- tetragonal zirconium oxide, +2% biaxial strain parallel to (100), zero out-of-plane strain: r²SCAN mean distance to the closest neighbouring atom 2.076 Å, minimum first-shell coordination distance d_min of Zr 2.070 Å, longest Zr bond length in the first coordination shell 2.089 Å
- trititanium tetranitride (Ti₃N₄) [C2/m], using the Hf₃N₄ cell parameters: r²SCAN mean distance to the closest neighbouring atom 2.018 Å, average distance from the Ti site to its 6 nearest neighbors 2.183 Å
- ordered Mg₀.₅Hg₀.₅S [R3̄m], +1% biaxial strain parallel to (0001), zero out-of-plane strain: r²SCAN mean distance to the closest neighbouring atom 2.395 Å, minimum first-shell coordination distance d_min of Mg 2.625 Å, longest Mg bond length in the first coordination shell 2.625 Å
- MnCo₂Zn₄ [R3̄m], using the MnCo₂Al₄ cell parameters: r²SCAN (remark: doubtful: the cells may differ in a second way, such as a distortion that only some of them made, so their differences needn't come from the stated change) mean distance to the closest neighbouring atom 2.473 Å, average distance from the Zn site to the atoms in its nearest-neighbour shell 2.653 Å
- MgCd₄Hg₃Se₈ [P3m1], using the MgCd₄Hg₃S₈ cell parameters: r²SCAN mean distance to the closest neighbouring atom 2.535 Å, average distance from the Se site to its 4 nearest neighbors 2.544 Å
- RhPdZnAl [P4mm], on the lattice of RhPdZnGa: r²SCAN mean distance to the closest neighbouring atom 2.592 Å, average distance from the Al site to its 14 nearest neighbors 2.777 Å
- TiGeO4 [Cmmm], +1.5% uniaxial strain along [001], other dimensions held: r²SCAN mean distance to the closest neighbouring atom 1.921 Å, minimum first-shell coordination distance d_min of O 1.913 Å, longest O bond length in the first coordination shell 1.991 Å
- Mg3ZnGe2O8 [P-3m1], on the lattice of Mg3ZnSi2O8: r²SCAN mean distance to the closest neighbouring atom 1.823 Å, average distance from the Ge site to its 4 nearest neighbors 1.753 Å